DFT results

LDA on r²SCAN+rVV10 geometries gives a free-standing (101) film of 8 cation layers cut from polar orthorhombic (Pca21) Hf0.5Zr0.5O2 (polar axis c, Hf and Zr in alternate planes, with 3 H2O taken up on each face per 37 Å² cell) (remark: not checked against measurements; it may have no barrier to the lower form; sensitive to the arrangement of H; only metastable) a vacuum level difference between the polar faces (positive minus negative) of -2.66 eV.
LDA on r²SCAN+rVV10 geometries predicts that a substrate-free HfO2 film with a thickness of 8 cation layers, cut parallel to the (111) plane of the polar Pca21 crystal (P ∥ c, 4 H2O(ads) per face and 1 H⁺ transferred (+ face → − face) per 45 Å² cell) (remark: not checked against measurements; some molecules are loosely bound and turn easily; sensitive to the arrangement of H) has a vacuum level difference between the polar faces (positive minus negative) of 1.09 eV.
r²SCAN+rVV10 predicts that a free-standing (101) film of 8 cation layers cut from polar orthorhombic (Pca21) ZrO2 (polar axis c, with 1 × (Cl⁻ added on the positive face and H⁺ added on the negative face) per 37 Å² cell) (remark: not checked against measurements; sensitive to the arrangement of H) has a vacuum level difference between the polar faces (positive minus negative) of 1.14 eV and an ionisation energy change ΔIE from the bare film (bulk band-edge reference, two-face average) of -0.07 eV.